When Zr on the Sc site (Zr_Sc) in ScNbAs (space group P4/nmm, No. 129) (1/8 substitution) is calculated with PBEsol, the density of states within about 0.4 eV of the Fermi energy is 0.569 states/eV per atom.
We ran rVV10 on a neutral Hf vacancy defect (Va_Hf) (site 1 of 2) in Hf2ZrVSe8 (space group P2/m, No. 10) (24 atoms/cell) and found that its density of states within about 0.4 eV of the Fermi energy is 0.507 states/eV per atom, its spin polarization near the Fermi level is 16.50 %, its total spin moment per cell is 0.296 Bohr magnetons and its maximum spin magnetic moment on a single atom is 0.391 Bohr magnetons.
When Mg on the Co site (Mg_Co) in C15 NbCo2 (space group Fd-3m, No. 227) (1/16 substitution) is calculated with vdW-DF3-opt2, the density of states within about 0.4 eV of the Fermi energy is 1.461 states/eV per atom.
When LaTi2Rh2 (space group I4/mmm, No. 139) is calculated with r2SCAN+rVV10, the density of states within about 0.4 eV of the Fermi energy is 0.874 states/eV per atom.
When Sc on the Ru site (Sc_Ru) in B2 ruthenium aluminide (1/16 substitution) is calculated with OFR2, the density of states within about 0.4 eV of the Fermi energy is 0.764 states/eV per atom.
We ran r2SCAN+rVV10 on In substituting for V in corundum-type V2O3 (space group R-3c) (1 in 16) and found that its density of states within about 0.4 eV of the Fermi energy is 0.438 states/eV per atom, its spin polarization near the Fermi level is 99.22 %, its total spin moment per cell is 30 Bohr magnetons and its maximum spin magnetic moment on a single atom is 1.700 Bohr magnetons.
We ran GAM on neutral antisite Co on the Pt sublattice (Co_Pt) in Co2PtNi (space group P4/mmm, No. 123) (32 atoms/cell) and found that its density of states within about 0.4 eV of the Fermi energy is 1.152 states/eV per atom, its spin polarization near the Fermi level is -75.43 %, its total spin moment per cell is 41.27 Bohr magnetons and its maximum spin magnetic moment on a single atom is 1.986 Bohr magnetons.
When Nb on the Ta site (Nb_Ta) in TaPt9Cu2 (space group P4/mmm, No. 123) (1/4 substitution) is calculated with r2SCAN, the density of states within about 0.4 eV of the Fermi energy is 0.827 states/eV per atom.
We ran HSE06 on CoCu (space group P3m1, No. 156) (remark: doubtful: the cell isn't fully relaxed) and found that its density of states within about 0.4 eV of the Fermi energy is 0.347 states/eV per atom, its spin polarization near the Fermi level is -33.81 % and its maximum spin magnetic moment on a single atom is 2.163 Bohr magnetons.
When Hg substituting for Ga (13-fold site) in VCo2Ga3 (space group P4/mmm) (1 in 12) is calculated with HSE06, the density of states within about 0.4 eV of the Fermi energy is 0.298 states/eV per atom.
We ran r2SCAN on TaGe (space group F-43m) and found that its density of states within about 0.4 eV of the Fermi energy is 0.717 states/eV per atom.
We ran OFR2 on Sc2AlSe (space group R-3m) and found that its density of states within about 0.4 eV of the Fermi energy is 0.416 states/eV per atom.
When La5Si3O (space group P63/mcm, No. 193) is calculated with AM05, the density of states within about 0.4 eV of the Fermi energy is 0.650 states/eV per atom.
We ran HSE06 on Pd5Ag (space group C2/m) and found that its density of states within about 0.4 eV of the Fermi energy is 0.947 states/eV per atom.
We ran HSE06 on S on the N site (S_N) in Sr3MnN3 (space group P63/m, No. 176) (1/12 substitution) (remark: doubtful: the run may have ended in a false, metastable or unconverged electronic or spin state) and found that its density of states within about 0.4 eV of the Fermi energy is 0.137 states/eV per atom and its spin polarization near the Fermi level is 88.97 %.
When neutral Ar in an interstitial position (Ar_i) in La2AuGe (space group P21/m, No. 11) (32 atoms/cell) is calculated with PBEsol, the density of states within about 0.4 eV of the Fermi energy is 0.883 states/eV per atom.